{"formula": "TiRu8Si7", "sg": "Pm-3m, No. 221", "xc": "revTPSS", "magnetic moment [μB/atom]": 0.0}
{"formula": "Cu2CdSiTe2S2", "sg": "C2, No. 5", "xc": "r²SCANh", "formation energy [eV/atom]": -0.4}
{"formula": "CaNiZn2", "sg": "Cmcm", "case": "(010) surface", "xc": "RPBE", "adsorption energy of whole N2 in RPBE [eV]": -0.18}
{"formula": "MnCu7", "sg": "Fm-3m, No. 225", "case": "(111) surface", "xc": "RPBE", "adsorption energy of H by RPBE [eV]": -0.19}
{"formula": "H4Si2C2OF2", "sg": "Imm2, No. 44", "xc": "r²SCAN+rVV10", "hole self-trapping energy [eV]": 0.10, "depth of the self-trapped hole's level [eV]": 1.10}
{"formula": "Zn23In2O26", "sg": "Amm2, No. 38", "xc": "r2SCAN meta-GGA", "magnetic moment [μB/atom]": 0.0}
{"formula": "GdHfW3(N2)(N3)23", "sg": "P1, No. 1", "xc": "r²SCAN+rVV10", "volume [Å³/atom]": 15}
{"formula": "CaFe2O4-type CaGa2O4", "xc": "r2SCAN meta-GGA", "change of the gap with temperature near 300 K at a fixed lattice, with r2SCAN's phonons [meV/K]": -0.594}
{"formula": "RuPtZn6", "sg": "Fm-3m, No. 225", "xc": "r2SCAN meta-GGA", "shear modulus [GPa]": 50, "Young's modulus [GPa]": 134}
{"formula": "Fe3Co4Zn", "sg": "Im-3m, No. 229", "xc": "r2SCAN meta-GGA", "volume [Å³/atom]": 11}
{"formula": "Pd9B", "sg": "P-31m", "case": "(0001) surface, slab: large", "xc": "r2SCAN meta-GGA", "adsorption energy of H by r2SCAN [eV]": -0.77, "adsorption energy of O by r2SCAN [eV]": 0.91, "adsorption energy of H less that of O by r2SCAN [eV]": -1.68}
{"formula": "Mn3PtB4", "sg": "Pmmm, No. 47", "xc": "r2SCAN meta-GGA", "shear modulus [GPa]": 132, "Young's modulus [GPa]": 322}
{"formula": "Ta16Ru7", "sg": "I4/mmm, No. 139", "xc": "r2SCAN meta-GGA", "shear modulus [GPa]": 99, "Young's modulus [GPa]": 261}
{"formula": "CsLuW2O8", "sg": "P-3m1, No. 164", "xc": "r2SCAN meta-GGA", "electronic permittivity by r2SCAN": 2.71}
{"formula": "Pd12Cu3Sb4", "sg": "P63/m, No. 176", "case": "(0001) surface, slab: large", "xc": "RPBE", "adsorption energy of H by RPBE [eV]": -0.26, "adsorption energy of S by RPBE [eV]": -0.89, "adsorption energy of H less that of S by RPBE [eV]": 0.62}
{"formula": "Ta12Re4CuS4", "sg": "P-42m, No. 111", "xc": "r2SCAN meta-GGA", "volume [Å³/atom]": 17}
{"formula": "Bi2MgO6", "sg": "P42/mnm, No. 136", "xc": "r²SCANh", "calculated least direct gap [eV]": 0.97, "density [g/cm³]": 7.93, "energy above competing phases [meV/atom]": 21, "measured": "band gap = 1.8 eV (approximate, n-type conducting)"}
{"formula": "CuMg2InSe4", "sg": "Cm", "xc": "r²SCAN+rVV10", "magnetic moment [μB/atom]": 0.0}
{"formula": "TmAgGe", "sg": "P-62m", "xc": "r2SCAN meta-GGA", "density [g/cm³]": 9.74, "energy above competing phases [meV/atom]": -69, "states at Fermi level [per eV per atom]": 0.10}
{"formula": "CuO2", "sg": "Pnnm, No. 58", "case": "(010) surface", "xc": "r²SCAN+U+rVV10", "surface energy [J/m2]": 0.5}
{"formula": "Fe13Ti7O30", "sg": "P1, No. 1", "xc": "r²SCAN+U", "formation energy [eV/atom]": -2.3}
{"formula": "Co2Zn2N", "sg": "P4/mmm, No. 123", "case": "face: (0 0 1)", "xc": "a learned potential, on slabs that it relaxed and DFT didn't", "mean surface energy of the equilibrium shape, from slabs that a learned potential relaxed and DFT didn't [J/m²]": 1.05, "share of the equilibrium shape on its main form of face, from slabs that a learned potential relaxed and DFT didn't [%]": 23, "flatness of the equilibrium shape, from slabs that a learned potential relaxed and DFT didn't": 1.31, "elongation of the equilibrium shape, from slabs that a learned potential relaxed and DFT didn't": 1, "sphericity of the equilibrium shape, from slabs that a learned potential relaxed and DFT didn't": 0.95, "share of the equilibrium shape on {001}, from slabs that a learned potential relaxed and DFT didn't [%]": 23}
{"formula": "Li6CdGe3Te2S8", "sg": "C2, No. 5", "xc": "r2SCAN meta-GGA", "volume [Å³/atom]": 22}
{"formula": "Pr3NiCl3", "sg": "I4132, No. 214", "case": "neutral missing Cl atom", "xc": "r²SCAN+rVV10", "remark": "4f moments left out", "change of the net moment by a vacancy [μB]": 0.84}
{"formula": "HfCu2As2", "sg": "P-3m1, No. 164", "case": "(0001) surface", "xc": "r2SCAN meta-GGA", "work function [eV]": 4.9}
{"formula": "Pd5Pb3", "sg": "P2/c", "xc": "r2SCAN meta-GGA", "volume [Å³/atom]": 19}
{"formula": "Zr10NiSnSb4", "sg": "I422", "xc": "r2SCAN meta-GGA", "shear modulus [GPa]": 57, "Young's modulus [GPa]": 148}
{"formula": "RhNbO4", "sg": "Pca21", "xc": "HSE06 hybrid DFT", "calculated band gap [eV]": 2.7}
{"formula": "BeZnP4", "sg": "P41, No. 76", "case": "(111) surface", "xc": "r2SCAN meta-GGA", "remark": "may be polar", "surface energy [J/m2]": 0.9}
{"formula": "ordered Ga1.5Al0.5TaSbO8", "sg": "P1, No. 1", "case": "(010) surface", "xc": "the study of adsorption in HSE06 (starting from r²SCAN's structures)", "adsorption energy of H by HSE06 [eV]": -0.54}
{"formula": "CuAlTe2", "sg": "Pna21", "case": "(010) surface", "xc": "r²SCAN+rVV10", "semilocal ionisation energy [eV]": 5.03, "semilocal electron affinity [eV]": 3.44}
{"formula": "YFe4Pt2", "sg": "P42/mnm", "case": "(221) surface", "xc": "r2SCAN meta-GGA", "surface energy [J/m2]": 1.9}